DFT results

tetragonal Ni2TiSi2 (space group I4/mmm); PET-OMat-S (machine-learned potential); stiffness matrix element C44: 67.50 GPa; Poisson's ratio ν_H in the Hill approximation: 0.348; aggregate compressional wave velocity V_P: 6.435 km/s; isotropic aggregate V_S: 3.103 km/s; Debye characteristic temperature from elastic data: 442.5 K
zinc blende SiGe; HSE06 (remark: doubtful: it includes the strain energy of another functional's geometry); E_form: 0.02 eV per atom
SrCa2O3 (space group P-3m1); rSCAN; CBM effective mass: 0.55 m₀
NiIn2 (space group Fm-3m); PBEsol; frequency of the highest optical mode at Γ in the computed cell: 199.8 cm^-1
tetragonal AgAuSc (space group I4mm); PBEsol; bulk elastic modulus: 121 GPa
orthorhombic Ga3GeSe2 (space group Immm); HSE06; cell volume per atom: 20.0 Å3/atom
cubic ZnIrHfMg (space group F-43m); PBEsol; stiffness matrix element C44: 83.53 GPa; isotropically averaged Drude plasma energy: 4.730 eV; ρ × λ (directional average): 11.22 10⁻¹⁶ Ω m²; Poisson's ratio ν_H in the Hill approximation: 0.341; aggregate compressional wave velocity V_P: 4.263 km/s; isotropic aggregate V_S: 2.094 km/s
monoclinic CdCu2SiS2Te2 (space group C2), -1% uniaxial deformation along [001]; HSE06; wavenumber of the lowest-lying optical phonon at the Brillouin zone centre (negative if imaginary): 53.13 cm^-1
trigonal Ca2SeH2 (space group P-3m1); PBE0-1/3; calculated E_g^dir: 4.913 eV
tetragonal InNaGeO4 (space group I-4); MS-PBEl (remark: doubtful); harmonic mean of the directional hole effective masses: 6.226 m₀
rhombohedral Cu3Pt2 (space group R-3m), under biaxial strain of -2.4% in the (0001) plane; r2SCAN (remark: without LO-TO splitting); highest optical phonon frequency at Γ: 249 cm^-1
tetragonal Al3BN2P2 (space group P-4m2), under biaxial strain of +0.8% in the (001) plane; PBEsol; E(ε) − E(0): 1.107 meV per atom; ⟨σ_∥⟩ (tension positive): 1.712 GPa
CdHfN2 (space group I-42d); r2SCAN; cell volume per atom: 15.5 Å3/atom
SnGe7Si4 (space group P1); GFN1-xTB (tight binding); cell volume per atom: 23.9 Å3/atom
Tl2Ga3P3S3 (space group Pm), on the lattice of Tl2In3P3S3; r2SCAN (remark: without LO-TO splitting); highest optical phonon frequency at Γ: 360 cm^-1
tetragonal AlGa4Sb5 (space group I-4m2); PET-OMAD-S (machine-learned potential); E_form: -0.12 eV per atom
tetragonal SnMg2GeN4 (space group I-4); HSE06; Debye characteristic temperature from elastic data: 568.9 K
tetragonal Mn3Nb2V (space group P4/mmm); r2SCAN; cell volume per atom: 13.4 Å3/atom
tetragonal CaRb2Cl2Br2 (space group I4/mmm); LDA+U; CBM effective mass: 0.38 m₀
trigonal Mg5CaP4 (space group P-3m1); HSE06; E_form: -0.91 eV per atom
monoclinic ZnMnCl2 (space group C2/m); r2SCAN; harmonic mean of the directional hole effective masses: 0.563 m₀; frequency of the highest optical mode at Γ in the computed cell: 265.8 cm^-1; maximum local spin moment: 4.547 μ_B
rhombohedral Ga2B2As3Sb (space group R3m), in the Ga2B2P3Sb lattice; r2SCAN (remark: without LO-TO splitting); highest optical phonon frequency at Γ: 714 cm^-1
NiPtAg2O4 (space group P2/m), +1.5% uniaxial strain along [010]; PET-OMat-S (machine-learned potential) (remark: without LO-TO splitting); highest optical phonon frequency at Γ: 612 cm^-1
Ga2AlP2As (space group P3m1); MS0; CBM effective mass: 0.38 m₀